{"compound": "B-Ta2O5", "method": "WC", "computed largest gap near EF [eV]": 2.973, "computed HOMO-LUMO gap [eV]": 2.973, "experimental value": "Ta2O5 (phase not stated): band gap 4.0 eV (approximate)"}
{"compound": "V6Cr2Mo3In", "space_group": "Immm", "method": "LDA", "density of electronic states g(E) within roughly 0.4 eV on either side of the Fermi level [states/eV per atom]": 0.844}
{"compound": "Cd6SSe2Te3", "space_group": "Cm", "system": "Sb_Te defect (site 2 of 3), with 16.7% antimony", "method": "LDA", "remark": "doubtful", "net spin magnetic moment per cell [μB]": 0.218, "largest local magnetic moment (spin contribution) [μB]": 0.086}
{"compound": "Cu2CdSiS4", "space_group": "Pmn21", "system": "Y_Cd defect, 1 in every 4 substituted", "method": "r2SCAN", "lattice parameter a [Å]": 7.776, "b [Å]": 6.426, "lattice parameter c [Å]": 6.183, "⟨d⟩ from the doped site to its 4 NNs [Å]": 2.681, "lattice volume change on a per-atom basis [%]": 1.044}
{"compound": "NbNi7", "space_group": "P-6m2", "method": "r2SCAN", "lattice parameter a [Å]": 5.049, "lattice parameter c [Å]": 4.076}
{"compound": "CaTl3", "space_group": "Pm-3m", "system": "(111) surface, 11.0 Å film", "method": "PBEsol", "WF [eV]": 3.64}
{"compound": "SnGe3Si10", "space_group": "R3m", "method": "r2SCAN+SOC", "density of electronic states g(E) within roughly 0.4 eV on either side of the Fermi level [states/eV per atom]": 0.078}
{"compound": "CaTi2Ir3", "space_group": "P4/mmm", "system": "neutral Ir interstitial, 54-atom cell, from the pure elements", "method": "rMS-RPBEl", "remark": "doubtful: it includes the strain energy of another functional's geometry", "E_f [eV]": 3.58}
{"compound": "Sr2NiF6", "space_group": "P-3m1", "method": "PBEsol", "bulk modulus K [GPa]": 89}
{"compound": "Pd2AgZn6", "space_group": "P-62m", "system": "(10-10)-oriented surface, 6.4 Å thin film", "method": "r2SCAN", "density of electronic states g(E) within roughly 0.2 eV on either side of the Fermi level [states/eV per atom]": 0.383}
{"compound": "Rh3Cu", "space_group": "P-6m2", "method": "PBEsol", "density of electronic states g(E) within roughly 0.4 eV on either side of the Fermi level [states/eV per atom]": 1.440}
{"compound": "Ru2NiCuAl4", "space_group": "Cm", "system": "Pt substituting for Ni, 1 in 4", "method": "PET-OMat-S (machine-learned potential)", "substitutional energy [eV]": -0.76}
{"compound": "HfPtNi4", "space_group": "F-43m", "system": "Cu_Pt defect, 1 in every 4 substituted", "method": "PBEsol+SOC", "density of electronic states g(E) within roughly 0.4 eV on either side of the Fermi level [states/eV per atom]": 1.058}
{"compound": "Ca2BN2F", "space_group": "Pnma", "method": "HISS", "computed smallest valence-to-conduction band gap at the same k-point [eV]": 4.752}
{"compound": "Ca2Ta25C27", "space_group": "Immm", "system": "close pair", "method": "HSE06", "remark": "doubtful: it includes the strain energy of another functional's geometry", "pair binding energy (negative = bound) [eV]": 0.138}
{"compound": "InAu3Sb", "space_group": "Pmmn", "method": "r2SCAN", "formation energy [eV per atom]": -0.10}
{"compound": "Zr3Zn3N", "space_group": "Fd-3m", "system": "vanadium on the zirconium site, 1 in every 12 substituted", "method": "r2SCAN", "lattice parameter a [Å]": 12.02, "⟨d⟩ from the doped site to its 2 NNs [Å]": 2.051, "lattice volume change on a per-atom basis [%]": -1.617}
{"compound": "beta-WP2", "system": "Al_W defect, with 25% aluminum", "method": "r2SCAN", "lattice parameter a [Å]": 3.242, "b [Å]": 11.21, "lattice parameter c [Å]": 5.023, "⟨d⟩ from the doped site to its 7 NNs [Å]": 2.580, "lattice volume change on a per-atom basis [%]": 2.893}
{"compound": "KTlI2", "space_group": "R-3m", "method": "r2SCAN", "volume per atom [A^3/atom]": 44.4}
{"compound": "AgCu2Sn4", "system": "slab cut parallel to the (10-11) plane, thickness: approx. 7 Å, indexing: ordered cell", "method": "optB86b-vdW", "computed band-gap energy [eV]": 0.00}
{"compound": "V2Cu3Au", "space_group": "Pm", "method": "PBEsol", "remark": "doubtful", "mixing energy relative to VAu2 and VCu2 in the Cmcm structure [meV per atom]": -12.54}
{"compound": "PdAg4Sn", "space_group": "C2/m", "method": "optB88-vdW", "remark": "doubtful: it includes the strain energy of another functional's geometry", "formation energy [eV per atom]": 0.00}
{"compound": "ZrCu2Ga", "space_group": "Fm-3m", "system": "(110)-oriented surface, 8.7 Å thin film", "method": "LDA", "WF [eV]": 4.70}
{"compound": "enargite (Cu3AsS4)", "system": "Fe_As defect, 1 in every 4 substituted", "method": "r2SCAN", "substitutional energy [eV]": -0.94}